DFT results

Compound & Space group & System & Theory & Remark & Result \\
\hline
AuBe5-type LuCu5 & - & platinum substitutional on copper (6-fold site), 1 in 20 & DFT (PBEsol) & - & DOS near EF (about ±0.4 eV) 0.453 states/eV per atom \\
HfSi7C8 & #6 & neutral silicon on the carbon site (site 2 of 8), 32-atom cell, from the pure elements & MACE-MPA-0 (machine-learned potential) & - & ΔEf 3.2 eV \\
RuIr3O8 & Cmmm & Ta substituting for Ir (site 1 of 2), 1 in 6 & r2SCAN meta-GGA & - & DOS near EF (about ±0.4 eV) 0.418 states/eV per atom \\
ordered Zn0.5Mg0.5Se0.5Te0.5 & #156 & neutral tellurium self-interstitial, 36-atom cell & HSE06@PBE & - & calculated max. energy gap near EF 1.456 eV; calculated energy gap between occupied and unoccupied states 1.456 eV \\
NbW2MoSe8 & #25 & antimony substitutional on tungsten (site 2 of 2), 1 in 4 & DFT (PBE) & doubtful: it includes the strain energy of another functional's geometry & substitutional energy 3.4 eV \\
Zr2CN & R-3m & Nb substituting for Zr, 1 in 14 & r2SCAN meta-GGA & - & lattice parameter a 3.277 Å; unit-cell edge length c 16.09 Å; avg. dopant–NN distance (6 neighbors) 2.294 Å; ΔV_atom/V_atom -0.973 % \\
Ti2HfCN2 & #164 & neutral titanium vacancy, 24-atom cell, from the pure elements & DFT (PBEsol) & - & ΔEf 5.4 eV \\
α′-gallium sesquisulfide(010) & #9 & 6.4 Å film & DFT (PBEsol) & - & electron affinity 4.0 eV \\
GeCrTe3 & R-3 & sheet, 1 layer & r²SCAN+rVV10 & - & ionization energy 5.2 eV \\
CuIn2O4 & I41/amd & Zn substituting for In, 1 in 8 & DFT (PBEsol) & - & lattice parameter a 6.255 Å; unit-cell edge length c 8.826 Å; avg. dopant–NN distance (6 neighbors) 2.119 Å; ΔV_atom/V_atom -2.448 % \\
AgCoAl(110) & #107 & 6.1 Å film & r2SCAN meta-GGA & - & workfunction 4.7 eV \\
InS (indium monosulfide) & - & two-dimensional (2D) nanosheet & DFT (PBEsol) & - & electron affinity 4.7 eV \\
ThSb2 (thorium diantimonide) & #67 & under +1.5% of biaxial strain in the (110) plane & DFT (PBEsol) & - & lattice parameter a 6.136 Å; lattice parameter b 6.267 Å; unit-cell edge length c 9.134 Å \\
ordered GaSe0.25S0.75 & #156 & neutral sulfur vacancy (site 1 of 3), under -0.8% of biaxial strain in the (0001) plane, 32-atom cell, from the pure elements & DFT (PBE) & doubtful: it includes the strain energy of another functional's geometry & ΔEf 2.8 eV \\
wurtzite magnesium sulphide & - & - & PBE0@PBE & - & calculated energy gap 5.1 eV \\
InAlO3 & #8 & - & DFT (PBEsol) & doubtful & direction-averaged hole mass mh (harmonic mean) 3.382 m_e \\